Simulation summary

We ran r²SCAN on a neutral Ge vacancy in CaIr2Ge2 (I4/mmm) (25-atom cell) and found that its average outward relaxation of the first-neighbor shell around the defect is -0.059 Å and its displacement d_max of the most displaced host atom is 0.111 Å.

We ran PBEsol on a (100)-oriented HfAu4Ga surface (Cmmm) (7.3 Å film) and found that its DOS near E_F (about ±0.2 eV) is 0.445 states/eV per atom.

We ran WC on Ni6Au2Sn7Pb5 (Pm) and found that its DOS near E_F (about ±0.4 eV) is 0.440 states/eV per atom.

We ran HSE06 on a neutral gold vacancy defect in Sc4AuSeS2 (P2/m) (32-atom cell, from the pure elements) (remark: doubtful: it includes the strain energy of another functional's geometry) and found that its defect formation energy is 1.47 eV.

We ran rVV10 on tin-site iron in NbSnS2Se2 (P-3m1) (1 in 4) and found that its DOS near E_F (about ±0.4 eV) is 0.474 states/eV per atom and its maximum local spin moment is 1.266 μB.

We ran r2SCAN+rVV10 on a (110)-oriented Nb2RhCo surface (P4/mmm) (7.9 Å film) and found that its DOS near E_F (about ±0.2 eV) is 1.010 states/eV per atom.

When aluminum-site sodium in chalcopyrite AgAlSe2 (25% Na) is calculated with HSE06, the theoretical highest occupied to lowest unoccupied eigenvalue gap is 0.000 eV.

When a (110)-oriented Ca3Mg4Sc surface (P4/mmm) (10.7 Å film) is calculated with MS-B86bl, the DOS near E_F (about ±0.2 eV) is 0.925 states/eV per atom.

We ran r²SCAN on the (010) surface of Ti2TaRu3 (Cmmm) (13.0 Å film) and found that its E_surf is 2.49 J/m^2.

When a (110)-oriented ZnPo surface (F-43m) (15.5 Å film) is calculated with HISS, the theoretical min. direct gap is 1.413 eV.

When a neutral antimony vacancy defect in BaAu2SnSb (I-4m2) (25-atom cell, from the pure elements) is calculated with HSE06 (remark: doubtful: it includes the strain energy of another functional's geometry), the defect formation energy is 1.02 eV.

When a neutral rhodium-on-silver antisite in Rh2AgGa2 (P4/mbm) (30-atom cell) is calculated with PBEsol, the DOS near E_F (about ±0.4 eV) is 0.446 states/eV per atom.

When In2GaBNP3 (P1) is calculated with PBEsol, the theoretical band gap is 0.21 eV.

When ZrFe4Si2 (P4_2/mnm) is calculated with HSE06 (remark: doubtful), the volume per atom is 14.0 Å³/atom.

We ran HSE06 on a neutral Cu interstitial in NaLa2TlTe4 (P2/m) (32-atom cell, from the pure elements) (remark: doubtful: it includes the strain energy of another functional's geometry) and found that its defect formation energy is 1.27 eV.

When a (010)-oriented Sr3Al2Si2 surface (Immm) (9.5 Å film) is calculated with HSEsol, the DOS near E_F (about ±0.2 eV) is 0.395 states/eV per atom.